Simulation summary

crystal; space group; case; functional; remark; result
monoclinic Te2I; C2/m, No. 12; -; HSE06+D3; -; calculated smallest direct gap 1.352 eV
monoclinic HgTcF6; C2/m, No. 12; [001]–[010] shear strain: +3.38%; rev-vdW-DF2; -; calculated band gap 0.00 eV
Sc6In2ON; P4/mmm; -; DFT-LDA; -; density of states within about 0.2 eV of the Fermi level 0.569 states/eV per atom
monoclinic ZrNi3Si2; C2/m, No. 12; -; HISS; -; calculated band gap 0.00 eV
HfCo2P2; P-3m1; -; rMS-RPBEl; -; formation energy -0.82 eV per atom
monoclinic C7H8Se; P21, No. 4; -; r²SCAN+D3(BJ); -; electron effective mass 1.52 electron masses
SiHBr3; P63; at 4 GPa; vdW-DF2; -; volume 24.8 Å³ per atom
cubic MnGa4; Im-3m, No. 229; -; r2SCAN meta-GGA; not the ground state; magnetic moment 0.17 μB per atom